## magnesium zinc sulfide (MgZn3S4) (P-43m, cubic), copper-on-zinc substitution (CuZn), substitution level 1/12
r²SCAN results
lattice constant a: 5.446 Å
average distance from the dopant site to its 4 nearest neighbors: 2.304 Å
ΔV_atom/V_atom: -0.628 %

## Pb3Hg3SeTe5 (Cm, monoclinic)
r²SCAN results
lattice constant a: 17.15 Å
lattice constant b: 4.597 Å
lattice parameter c: 11.44 Å
density: 7.439 g/cm^3
mean NN distance: 2.870 Å
interaxial angle β in the conventional cell: 106.1 degrees

## vanadium manganese arsenide (VMn2As) (Fm-3m, cubic)
r²SCAN results
lattice constant a: 5.678 Å

## hafnium gold nitride (Hf2AuN) (P63/mmc, hexagonal), antimony-on-gold substitution (SbAu), substitution level 1/8
r²SCAN results
lattice constant a: 3.264 Å
lattice parameter c: 13.86 Å
average distance from the dopant site to its 12 nearest neighbors: 3.118 Å
ΔV_atom/V_atom: 0.911 %

## SnGe4Se2Te3 (R3m)
HSE results
lattice constant a: 4.133 Å
lattice parameter c: 54.21 Å
density: 5.900 g/cm^3
mean NN distance: 2.792 Å
shortest interatomic distance: 2.688 Å

## rock-salt zirconium nitride, lutetium-on-zirconium substitution (LuZr), substitution level 1/27
r²SCAN results
lattice constant a: 4.590 Å
average distance from the dopant site to its 6 nearest neighbors: 2.311 Å
ΔV_atom/V_atom: 0.288 %

## ScPd5Ag2, (100) film, about 8 Å thick ({110} on the underlying tetragonal axes)
GGA-PBEsol results
lattice constant a: 3.980 Å
lattice constant b: 15.61 Å
mean NN distance: 2.719 Å
thickness between the outermost atoms: 6.067 Å

## silica (SiO2) (P6322, hexagonal)
r²SCAN results
lattice constant a: 5.036 Å
lattice parameter c: 8.565 Å
lab value: a = 5.01 Å (β-tridymite (intermediate))